RPBE run on Si-centred dangling bond with mixed Si₂O back-bonding near SiO2 on Si-strained Si0.75Ge0.25(001), 0.7 Å into the Si0.75Ge0.25 from interface 2, total charge 0, reaction: Si-H + HF → Si-F + H2 (remark: one path at one site in one model; an end point may not be fully relaxed; not checked against measurements) finished: relative energy of the initial configuration (zero: neutral passivated defect alone + gaseous HF) = 0.57 eV, energy of the transition state with respect to a lone neutral passivated site and a free HF molecule = 1.77 eV, ΔE(∞), reactants and products each at infinite separation = -0.80 eV